{"formula": "clean (111)-oriented platinum surface", "case": "one impact of a neutral 4 eV Xe atom, target at 0 K, bombarded at 45° to the normal, line of incidence 1.31 and 1.61 Å from two Pt atoms in the top surface plane", "xc": "r²SCAN molecular dynamics", "remark": "not checked against measurements; one trajectory, not a mean", "kinetic energy of the reflected Xe [eV]": 2.63, "share of its energy that the reflected Xe keeps [%]": 65.7, "exit angle of the reflected Xe (from the normal) [degrees]": 55, "scattering angle of the reflected Xe (from its incident direction) [degrees]": 80}
{"formula": "Al", "sg": "Fm-3m", "case": "hop of a single Hf impurity into an adjacent Al vacancy, migration path of 2.83 Å, initial-to-final site vector (0, 0.5, 0.5) in crystal coordinates", "xc": "RPBE + a wind-force scattering model", "remark": "the same calculation in r2SCAN missed its lab check", "electron-wind coefficient K, the wind's effective charge times the resistivity (negative if pushed along the electron flow) (current along the jump) [μΩ cm]": -624}
{"formula": "gaseous Ni(MeCp)H", "case": "name: hydrido(methylcyclopentadienyl)nickel", "xc": "ωB97M-V//ωB97X-D3(BJ)", "remark": "spin-contaminated", "C 2p share of the orbital emptied by vertical ionization [%]": 70, "Ni 3d share of the orbital emptied by vertical ionization [%]": 12, "H 1s share of the orbital emptied by vertical ionization [%]": 8, "Ni 4s share of the orbital emptied by vertical ionization [%]": 8, "root-mean-square radius of the orbital emptied by vertical ionization [Å]": 2.0}
{"formula": "Ti-substituted Pca2₁ Hf0.5Zr0.5O2, 6.25% of cation sites", "case": "biaxially strained (0%) (111) film, single Hf15Zr15Ti2O64 SQS, coherent polarization reversal through the tetragonal structure", "xc": "DFT (PBEsol)", "remark": "not checked against measurements", "switching barrier [meV per formula unit]": 55.8, "energy of the reversed state relative to the start, with the dopants left in place [meV per formula unit]": 2.1, "spontaneous polarization (half the charge switched along c) [μC/cm²]": 54.4}
{"formula": "AlN", "case": "H interstitial adjacent to a B-for-Al substitution, most stable geometry for each charge state", "xc": "hybrid DFT (HSE06)", "remark": "not checked against measurements", "lowest principal value of the elastic dipole (positive if it expands the crystal) (charge -1, Fermi level at the valence band top) [eV]": -10.5, "middle principal value of the elastic dipole (positive if it expands the crystal) (charge -1, Fermi level at the valence band top) [eV]": -3.1, "highest principal value of the elastic dipole (positive if it expands the crystal) (charge -1, Fermi level at the valence band top) [eV]": 8.0}
{"formula": "conversion of adsorbed MoF6 and adsorbed SiCl3 into adsorbed MoF5 and adsorbed SiCl3F on Si-terminated tetragonal MoSi2(112)", "xc": "r²SCAN+rVV10//rev-vdW-DF2", "remark": "this method puts whole depositions too far uphill", "reaction energy (each species adsorbed separately) [eV]": -0.15}
{"formula": "low-density amorphous InGaZnO4 (5.53 g/cm³)", "case": "O atom (neighbours Ga at 1.82 Å (which has 4 O), Zn at 1.99 Å (4 O), In at 2.10 Å (5 O)), melt-quench model no. 2, without defects", "xc": "r²SCAN ΔSCF", "remark": "not checked against measurements; a learned potential made the glass", "core-level O 1s binding-energy shift (relative to its element's mean in the defect-free film) [eV]": -0.56}
{"formula": "PF3 adsorbed on Ru(0001) precovered with 5.7 CO per nm²", "case": "1.59 nm² cell", "xc": "rev-vdW-DF2", "remark": "this method missed its lab check on clean surfaces", "adsorption energy (negative if bound) [eV]": -1.70}
{"formula": "single Mo atom adsorbed on Co(0001)", "xc": "RPBE", "remark": "functionals disagree on its spin", "distance to the nearest Co atom (at its lowest site) [Å]": 2.23, "height above the clean surface's outermost atom (at its lowest site) [Å]": 1.64, "Bader charge (at its lowest site) [e]": 0.37, "magnitude of its Hirshfeld spin moment (at its lowest site) [μB]": 0.95, "energy in the hcp hollow less that in the fcc hollow [eV]": -0.278}
{"formula": "fcc Cu(111) / 7 atomic planes of N-terminated WC-type TaN(0001) / fcc Cu(111) junction", "case": "written from the bottom layer up, lattice-matched with 4:3:4 surface cells, strains up to 0.4%, close-packed rows misoriented by 30° at the lower interface and 30° at the upper, upper lead a twin of the lower", "xc": "DFT (PBEsol)", "remark": "the same calculation in r2SCAN missed its lab check; an idealized interface", "work of adhesion (between the TaN and the upper Cu) [J/m²]": 2.50}
{"formula": "cyclo[CCHCHCHCH] in the adsorbed state on the (210) facet of TiSi terminated by silicon (Miller indices for b < c < a)", "xc": "optB88-vdW//rev-vdW-DF2", "remark": "the same calculation in rev-vdW-DF2 missed its lab check", "formation energy (against CH4(g) and H2(g)) [eV]": 4.80}
{"formula": "In4AsP3", "sg": "P-43m", "case": "S on P's site, an ordered alloy", "xc": "r²SCAN+rVV10", "Bader charge of the S atom (defect charge +1) [e]": -0.98}